Calculated properties

Formula; Symmetry; Functional; Density [g/cm3]; Average nearest-neighbor distance [Å]; a [Å]; c-axis lattice parameter [Å]; Average distance from the Re site to its 6 nearest neighbors [Å]
ReHf2S3Te3; P3m1; r2SCAN+rVV10; 7.561; 2.624; 3.715; 18.78; 2.552